First-principles data

With r²SCAN, we obtain for gallium at a Σ = 17 (410)[001] symmetrical tilt boundary in an fcc copper bicrystal (solute concentration at the boundary of 1 atom/0.79 nm²) (remark: this method missed its lab check) a segregation energy at the most stable site, relative to a substitutional site in bulk Cu (negative = favorable segregation) of -0.17 eV.
Calculations on Al at the Cu(111)/W(110) coincidence interface (substitutional Cu site, distance to interface 3.1 Å, area per solute atom 1.11 nm², surface unit cell ratio 10:8, rotation angle 5.3°, W strain -0.3% and -2.3%) with r²SCAN (remark: not checked against measurements; an idealized interface, with no sites tried inside the W) yield a dopant or impurity segregation energy, bulk Cu substitutional site as zero (negative if trapped) of -0.08 eV.
With r²SCAN, we obtain for La segregant at the N-terminated Cu(111)/TiN(111) coincidence interface (one impurity atom per 0.66 nm², near-coincidence match of 4:3 surface cells, in-plane rotation 30°, misfit accommodated by straining TiN -2.4% and -2.4%) (remark: not checked against measurements; an idealized interface, with no sites tried inside the TiN; may depend strongly on the coverage; the two sides sheared, so it depends on the coverage) a segregation energy at the most stable site, relative to a substitutional site in bulk Cu (negative = favorable segregation) of -1.94 eV.
Calculations on Pt segregant at the N-terminated Cu(111)/WC-type TaN(0001) coincidence interface (on the most open Cu position, 1 solute per 0.66 nm², 4:3 surface-cell ratio, 30° in-plane rotation, TaN under -0.6% and -0.6% strain) with r²SCAN (remark: not checked against measurements; an idealized interface, with no sites tried inside the TaN) yield a dopant or impurity segregation energy, bulk Cu substitutional site as zero (negative if trapped) of -0.01 eV.